Calculated properties

When the $\mathrm{Au_{Cu}}$ defect (14-fold site) in WRuCu$_2$Al$_6$ in C2 (1 of 6 replaced) is calculated with HSE06, the density of states within about 0.4 eV of the Fermi level is 0.345 states/eV per atom.
We ran r2SCAN on the $\mathrm{Ti_{Sc}}$ defect in Lu$_2$ScAlO$_6$ in C2/m (1 of 4 replaced) and found that its substitution energy is 1.70 eV.